First-principles data

* ZrHf$_4$S$_8$Te$_2$ (space group P3m1), S-site Se (site 2 of 8), substitution level 1/24: rVV10 density of states within about 0.4 eV of the Fermi level 0.253 states/eV per atom